First-principles data

TiV<sub>4</sub>W (F-43m, cubic) | hybrid DFT (HSE06) | theoretical band gap: 0.00 eV